Simulation summary

Q: What does N12 give for Cs₃FrCl₄ (Cmmm, no. 65) (remark: without LO-TO splitting)?
A: The highest phonon wavenumber at q = 0 (without LO–TO splitting) is 141 cm-1.